First-principles data

NiCu3 in Pmmm
functional: GGA-PBE
atomic volume: 11.6 Å3/atom

GeHf2N4 in R3m
functional: rev-vdW-DF2
hole effective mass (harmonic mean over directions): 0.870 m0

SnMgTe2 in R-3m
functional: GGA-PBEsol
remark: doubtful
density of states within about 0.2 eV of the Fermi energy: 0.053 states/eV per atom

Hf8C5 in R-3m, +2% biaxial strain in the (0001) plane, other dimensions held
functional: rev-vdW-DF2
density of states within about 0.4 eV of the Fermi energy: 0.395 states/eV per atom

TiNiSi4 in F222
functional: GGA-PBE
lattice parameter a: 4.689 angstrom
unit-cell parameter b: 7.954 angstrom
c-axis lattice parameter: 8.624 angstrom
theoretical density: 4.521 g/cm^3
average nearest-neighbor distance: 2.539 angstrom

Cu5Pt3 in P-6m2
functional: EAM (force field)
remark: without LO-TO splitting
highest phonon wavenumber at q = 0 (without LO–TO splitting): 290 cm^-1

LiInTe2 in P3m1
functional: HSE06 hybrid DFT
theoretical VBM–CBM gap: 0.53 eV
experiment: LiInTe2 (tetragonal, I-42d): band gap 1.5 eV (direct)

Cs2BaPbCl6 in P4/mmm
functional: GLLB-SC
hole effective mass (harmonic mean over directions): 0.441 m0

Cd3Hg3Se2Te4 in P3m1
functional: GGA-PBE
ΔH_f: -0.33 eV atom⁻¹

stannite Cu2ZnGeTe4, uniaxially strained by +3% along [001]
functional: DFT-LDA
atomic volume: 26.5 Å3/atom

BaSrZr2O6 in Amm2
functional: PBE+U
conduction-band effective mass: 0.55 m0

Zn3SeTe2 in P3m1
functional: SevenNet-0 (machine-learned potential)
remark: without LO-TO splitting
highest phonon wavenumber at q = 0 (without LO–TO splitting): 197 cm^-1

WNbS2Te2 in P-6m2
functional: DFT-LDA
remark: doubtful: it includes the strain energy of another functional's geometry
ΔH_f: -0.62 eV atom⁻¹

Sn2Ge5Si in Pm, +4.5% uniaxial strain along [100]
functional: SCAN
atomic volume: 26.0 Å3/atom

B4N3As in Pmm2
functional: GFN1-xTB (tight binding)
atomic volume: 7.6 Å3/atom

NaAgAs in P6_3/mmc
functional: WC
remark: doubtful
density of states within about 0.2 eV of the Fermi energy: 0.421 states/eV per atom